First-principles data

CsLuF4 (space group R-3m) / DFT (PBE) (remark: doubtful) / lowest ω_opt(Γ) (< 0 if imaginary) 40.06 cm⁻¹
intermetallic FePtNi2 (space group R-3m, No. 166) / EAM (force field) / lowest ω_opt(Γ) (< 0 if imaginary) 65.24 cm⁻¹
Te-I / DFT (PBE) / lowest ω_opt(Γ) (< 0 if imaginary) 81.67 cm⁻¹
tin nitride Sn3N4 (space group P31c, No. 159) / DFT (PBEsol) / lowest ω_opt(Γ) (< 0 if imaginary) 56.86 cm⁻¹
intermetallic Fe2Pt3Ni3 (space group P-4m2, No. 115) / MACE-MPA-0 (machine-learned potential) / lowest ω_opt(Γ) (< 0 if imaginary) 90.04 cm⁻¹
ZrPtS2Se2 (space group P-3m1, No. 164) / rev-vdW-DF2 / lowest ω_opt(Γ) (< 0 if imaginary) 28.85 cm⁻¹
tantalum molybdenum selenide TaMoSe4, two-dimensional crystal / DFT (r2SCAN) / lowest ω_opt(Γ) (< 0 if imaginary) 88.38 cm⁻¹
Ca3Li3SbPAs (space group P-6, No. 174) / MACE-MPA-0 (machine-learned potential) / lowest ω_opt(Γ) (< 0 if imaginary) 107.6 cm⁻¹
Cd3S2Se (space group P3m1) / Stillinger-Weber (force field) / lowest ω_opt(Γ) (< 0 if imaginary) 70.35 cm⁻¹
GeBi2Te4, two-dimensional crystal, +4% equibiaxial in-plane strain / PET-OMat-S (machine-learned potential) / lowest ω_opt(Γ) (< 0 if imaginary) 20.43 cm⁻¹
Au4SnSiSb4 (space group Amm2, No. 38) / MACE-MPA-0 (machine-learned potential) (remark: doubtful: it relaxed to a cell whose proportions differ from the given one's by over 8%) / lowest ω_opt(Γ) (< 0 if imaginary) 16.31 cm⁻¹
Ca2NF (space group P-3m1, No. 164) / PBE+D3(BJ) / lowest ω_opt(Γ) (< 0 if imaginary) 20.21 cm⁻¹
rock-salt NbC (space group Fm-3m), +2.4% biaxial strain in the (001) plane, other dimensions held / MEAM (force field) / lowest ω_opt(Γ) (< 0 if imaginary) 503.8 cm⁻¹
Sn2LaTaO6 (space group Pmm2) / SevenNet-0 (machine-learned potential) / lowest ω_opt(Γ) (< 0 if imaginary) -181.1 cm⁻¹
Rb2PbCdI6 (space group P4/mmm) / PET-MAD-S 1.6 (machine-learned potential) / lowest ω_opt(Γ) (< 0 if imaginary) -36.03 cm⁻¹
ordered Si0.5Ge0.5 (space group Pmm2, No. 25), biaxial ε_∥ = +0.8%, (001) plane / DFT (PBE) / lowest ω_opt(Γ) (< 0 if imaginary) 93.25 cm⁻¹
silver titanium fluoride Ag5Ti2F13 (space group C2/m, No. 12) / PET-MAD-S 1.6 (machine-learned potential) / lowest ω_opt(Γ) (< 0 if imaginary) 39.19 cm⁻¹
hexagonal ZnTe (space group P63mc, No. 186) / DFT (PBE) / lowest ω_opt(Γ) (< 0 if imaginary) 40.94 cm⁻¹
MgCdBr4, sheet / DFT (r2SCAN) / lowest ω_opt(Γ) (< 0 if imaginary) 59.82 cm⁻¹
lithium scandium sulfide LiScS2 (space group R-3m, No. 166), biaxial ε_∥ = -1%, (0001) plane / DFT (PBE) / lowest ω_opt(Γ) (< 0 if imaginary) 186.3 cm⁻¹
Mg3Sn (space group Pm-3m) / PET-OMAD-S (machine-learned potential) / lowest ω_opt(Γ) (< 0 if imaginary) 152.3 cm⁻¹
Sb2TaReO8 (space group I-4) / SevenNet-l3i5 (machine-learned potential) / lowest ω_opt(Γ) (< 0 if imaginary) -101.0 cm⁻¹
cadmium copper oxide CdCu2O3 (space group I-4m2, No. 119) / PET-OMat-S (machine-learned potential) / lowest ω_opt(Γ) (< 0 if imaginary) 89.17 cm⁻¹
GaAlPAs (space group P3m1, No. 156), biaxial ε_∥ = +0.5%, (0001) plane / DFT (PBEsol) / lowest ω_opt(Γ) (< 0 if imaginary) 50.53 cm⁻¹